DFT results

We ran r²SCAN on BaBS₃ [P1] and found that its formation enthalpy is -1.28 eV atom⁻¹. When Sc₄Se₃S [Cmmm] is calculated with r²SCAN, the formation enthalpy is -1.89 eV atom⁻¹.